Calculated properties

| formula | case | theory | remark | result |
|---|---|---|---|---|
| the reaction MoOCl3* + Zn* → MoOCl2* + ZnCl* on Mo(110) precovered with 14.3 Zn per nm² | 1.12 nm² cell | rev-vdW-DF2 | this method missed its lab check on clean surfaces' barriers; a lower minimum lies just before the saddle; the top lies below the separated reactants or products | transition-state energy relative to the separately adsorbed reactants -0.04 eV |
| reaction NH3* + O* → NH2* + OH* on Ir(111) precovered with 6.8 CN per nm² | 1.03 nm² cell | RPBE//rev-vdW-DF2 | the layer rearranges into a higher form than its reference, and a lower one may exist; the search may have missed a lower arrangement of the layer | transition-state energy relative to the separately adsorbed reactants 1.60 eV; activation energy of the reverse reaction from the separately adsorbed products 0.46 eV; ΔE_a,app (covered − clean), with gas-phase reference states 0.35 eV |
| reaction Rh(cod)(Cp)* + O* → Rh(Cp)* + cyclo[CH(O)CH2CH2CHCHCH2CH2CH]* on Rh(100) | cod: 1,5-cyclooctadiene | RPBE//rev-vdW-DF2 | the path may rise further; the barrier may be too low, as DFT didn't follow the whole path; only an estimate, as no saddle converged | transition-state energy relative to the separately adsorbed reactants 2.44 eV |
| the reaction Hf(NH2)Cp2* + H* → Hf(NH2)(Cp)* + CpH* on Hf/N-terminated HfN(100) | - | rev-vdW-DF2 | this method missed its lab check; the saddle is only one stage's, and another may be higher; a lower path, on which other bonds change too, may exist; the barrier may be far too high, as the path may not begin at the reactant's lowest pose; DFT didn't follow the whole path | transition-state energy relative to the separately adsorbed reactants 2.04 eV |